First-principles data

## triclinic Sb$_3$AsO$_4$F$_4$ (P1, No. 1)
rVV10 results
formation energy from the elements: -1.8 eV per atom

## Ca2MgTeO6 (C2/m)
r²SCAN results
formation energy from the elements: -2.6 eV per atom

## tetragonal CaScTaIr$_2$ (I$\bar{4}$m2, No. 119)
r²SCAN results
formation energy from the elements: -0.7 eV per atom

## AgCu2Sn (P4mm)
SCAN results
remark: doubtful: it includes the strain energy of another functional's geometry
formation energy from the elements: 0.1 eV per atom

## rhombohedral LiBiTe$_2$ (R$\bar{3}$m, No. 166)
r²SCAN results
formation energy from the elements: -0.6 eV per atom

## orthorhombic InAlAsBi (P222$_1$, No. 17)
r²SCAN results
formation energy from the elements: -0.2 eV per atom

## rhombohedral In$_3$Ga$_2$As$_2$P$_3$ (R3m, No. 160)
PET-MAD-S 1.6+D3(BJ) (machine-learned potential) results
formation energy from the elements: -0.4 eV per atom

## cubic AlVO$_4$ (F$\bar{4}$3m, No. 216)
r²SCAN results
formation energy from the elements: -2.8 eV per atom

## ZnTeO4 (P2/c)
GGA-PBEsol results
formation energy from the elements: -1.2 eV per atom

## monoclinic Na$_2$Sn$_2$O$_5$ (C2/m, No. 12)
GGA-PBEsol results
formation energy from the elements: -1.5 eV per atom

## Zr2GaC (R-3m)
r2SCAN+rVV10 results
formation energy from the elements: -0.9 eV per atom

## orthorhombic Hf$_2$CdN (Cmcm, No. 63)
PET-OMat-S (machine-learned potential) results
formation energy from the elements: -1.0 eV per atom

## triclinic RbTlIn$_2$Se$_2$ (P$\bar{1}$, No. 2)
HSE results
formation energy from the elements: -0.7 eV per atom

## ZrSn2S3Se3 (P3m1)
r2SCAN+D3(BJ) results
formation energy from the elements: -0.9 eV per atom

## trigonal CaScAg$_2$Pb$_2$ (P$\bar{3}$m1, No. 164)
r2SCAN+rVV10 results
formation energy from the elements: -0.4 eV per atom

## tetragonal ScSb$_2$ (I4/mcm, No. 140)
GGA-PBEsol results
formation energy from the elements: -0.6 eV per atom

## Cu8SF6 (R-3)
r2SCAN+D4 results
formation energy from the elements: -1.0 eV per atom

## tetragonal Rh$_4$Ga$_3$Ge (P4/mmm, No. 123)
GGA-PBEsol results
formation energy from the elements: -0.6 eV per atom

## cubic IrNi (Pm$\bar{3}$m, No. 221)
vdW-DF2 results
formation energy from the elements: 0.1 eV per atom

## cubic TaPt$_3$ (Pm$\bar{3}$m, No. 221)
LAK results
formation energy from the elements: -0.5 eV per atom

## monoclinic LaAlSeS (Pm, No. 6)
DFT-LDA results
formation energy from the elements: -1.5 eV per atom

## monoclinic SrY$_2$F$_8$ (C2/m, No. 12)
WC results
remark: doubtful: it includes the strain energy of another functional's geometry
formation energy from the elements: -4.1 eV per atom

## BaAlF6 (Fm-3m)
DFT-LDA results
formation energy from the elements: -3.4 eV per atom

## trigonal Si$_3$Ge$_2$Sn (P3m1, No. 156)
mBEEF results
remark: doubtful: it includes the strain energy of another functional's geometry
formation energy from the elements: 0.1 eV per atom

## rhombohedral Al$_5$P$_3$AsSb (R3m, No. 160)
TM results
remark: doubtful: it includes the strain energy of another functional's geometry
formation energy from the elements: -0.4 eV per atom

## monoclinic Cs$_2$SrSn$_2$Se$_3$S (Cm, No. 8)
DFT-LDA results
remark: doubtful: it includes the strain energy of another functional's geometry
formation energy from the elements: -1.1 eV per atom

## monoclinic In$_2$Te$_3$ (P2$_1$/m, No. 11)
vdW-DF results
formation energy from the elements: -0.3 eV per atom
observed: In2Te3 (β, F-43m): formation enthalpy = -199 kJ/mol

## Cs3PS3 (R3m)
HSE results
formation energy from the elements: -1.0 eV per atom

## trigonal Hf$_2$ZrSe$_2$Te$_4$ (P3m1, No. 156)
HSE06+D3(BJ) results
formation energy from the elements: -1.2 eV per atom

## Rb3LaBr6 (C2/m)
r²SCAN results
formation energy from the elements: -2.2 eV per atom

## BiSeBr (P63mc)
r2SCAN+D3(BJ) results
formation energy from the elements: -0.7 eV per atom

## trigonal ordered Mg$_{0.25}$Hg$_{0.75}$Te (P3m1, No. 156)
DFT-LDA results
formation energy from the elements: -0.3 eV per atom